Calculated properties

| compound | symmetry | functional | result |
|---|---|---|---|
| Mg2Ag6Zn | P42/mnm | r²SCAN | average QTAIM charge of Mg 1.58 e; average QTAIM charge of Ag -0.53 e; average QTAIM charge of Zn 0.00 e |
| Ca$_{4}$Mg$_{4}$Fe$_{3}$H$_{22}$ | P$\bar{4}$3m | r²SCAN | average QTAIM charge of Ca 1.50 e; average QTAIM charge of Mg 1.68 e; average QTAIM charge of Fe 0.23 e; average QTAIM charge of H -0.61 e |
| Rb$_{2}$ReF$_{7}$ | C2/c | r²SCAN | average QTAIM charge of Rb 0.93 e; average QTAIM charge of Re 2.90 e; average QTAIM charge of F -0.68 e |
| BaSO$_{4}$ (barium sulphate) | P2$_{1}$/c | r²SCAN | average QTAIM charge of Ba 1.72 e; average QTAIM charge of S 4.07 e; average QTAIM charge of O -1.45 e |
| AuGaTe$_{3}$ | P$\bar{1}$ | r2SCAN+rVV10 | average QTAIM charge of Au -0.22 e; average QTAIM charge of Ga 0.66 e; average QTAIM charge of Te -0.15 e |
| HfTiSb | Pnma | r²SCAN | average QTAIM charge of Hf 1.11 e; average QTAIM charge of Ti 0.81 e; average QTAIM charge of Sb -1.92 e |
| Ca(HF2)F | Cmce | r²SCAN | average QTAIM charge of Ca 1.71 e; average QTAIM charge of H 0.74 e; average QTAIM charge of F -0.81 e |
| Ca$_{2}$RuO$_{4}$ (dicalcium ruthenate) | I4/mmm | r²SCAN | average QTAIM charge of Ca 1.60 e; average QTAIM charge of Ru 1.86 e; average QTAIM charge of O -1.26 e |
| RuRhPt$_{4}$ | P4/mmm | r²SCAN | average QTAIM charge of Ru 0.42 e; average QTAIM charge of Rh 0.25 e; average QTAIM charge of Pt -0.17 e |
| HgGa$_{2}$Br$_{8}$ | C2/c | r2SCAN+rVV10 | average QTAIM charge of Hg 0.78 e; average QTAIM charge of Ga 1.40 e; average QTAIM charge of Br -0.45 e |
| C$_{13}$H$_{13}$N$_{3}$O$_{2}$ | P2$_{1}$ | r2SCAN+rVV10 | average QTAIM charge of C 0.17 e; average QTAIM charge of H 0.09 e; average QTAIM charge of O -0.53 e; average QTAIM charge of N -0.76 e |
| ordered Hf$_{0.75}$Zr$_{0.25}$Si | Pm | r²SCAN | average QTAIM charge of Hf 1.37 e; average QTAIM charge of Zr 1.35 e; average QTAIM charge of Si -1.36 e |
| Rh2ZrAl | I4/mmm | r²SCAN | average QTAIM charge of Rh -1.57 e; average QTAIM charge of Zr 1.70 e; average QTAIM charge of Al 1.44 e |
| RbVO$_{2}$(HPO$_{4}$) | Pbca | r²SCAN | average QTAIM charge of Rb 0.91 e; average QTAIM charge of V 2.32 e; average QTAIM charge of H 0.68 e; average QTAIM charge of P 3.88 e; average QTAIM charge of O -1.30 e |
| Cs$_{6}$Co$_{3}$Br$_{14}$ | P1 | r2SCAN+U+rVV10 | average QTAIM charge of Cs 0.85 e; average QTAIM charge of Co 1.09 e; average QTAIM charge of Br -0.60 e |
| VRh$_{5}$Pt$_{6}$ | Immm | r²SCAN | average QTAIM charge of V 1.42 e; average QTAIM charge of Rh 0.10 e; average QTAIM charge of Pt -0.32 e |
| La$_{2}$Ni$_{4}$GeP$_{3}$ | P4mm | r²SCAN | average QTAIM charge of La 1.54 e; average QTAIM charge of Ni -0.07 e; average QTAIM charge of Ge -0.34 e; average QTAIM charge of P -0.82 e |
| Li$_{2}$Mn$_{3}$RhO$_{8}$ | C2/m | r2SCAN+U | average QTAIM charge of Li 0.91 e; average QTAIM charge of Mn 1.94 e; average QTAIM charge of Rh 1.35 e; average QTAIM charge of O -1.12 e |
| CaTi$_{4}$S$_{8}$ | R$\bar{3}$m | r²SCAN | average QTAIM charge of Ca 1.55 e; average QTAIM charge of Ti 1.81 e; average QTAIM charge of S -1.10 e |
| PdPtZnGa | F$\bar{4}$3m | r²SCAN | average QTAIM charge of Pd -0.39 e; average QTAIM charge of Pt -0.97 e; average QTAIM charge of Zn 0.62 e; average QTAIM charge of Ga 0.74 e |
| CaYPd$_{2}$Ga$_{2}$ | P$\bar{3}$m1 | r²SCAN | average QTAIM charge of Ca 1.42 e; average QTAIM charge of Y 1.72 e; average QTAIM charge of Pd -1.29 e; average QTAIM charge of Ga -0.28 e |
| BaIn$_{3}$Bi$_{2}$ | C2/m | r2SCAN+rVV10 | average QTAIM charge of Ba 1.22 e; average QTAIM charge of In 0.07 e; average QTAIM charge of Bi -0.72 e |
| CoPt2S4 | Imma | r²SCAN | average QTAIM charge of Co 0.77 e; average QTAIM charge of Pt 0.33 e; average QTAIM charge of S -0.36 e |
| V$_{2}$Pd$_{4}$Cu$_{3}$ | C2/m | r²SCAN | average QTAIM charge of V 1.20 e; average QTAIM charge of Pd -0.57 e; average QTAIM charge of Cu -0.04 e |